gaseous GeF4(NMe3)⁻, doublet, anion of: tetrafluoro(trimethylamine)germanium
functional: ωB97X-D3(BJ)
max. bond angle F-Ge-N: 176 °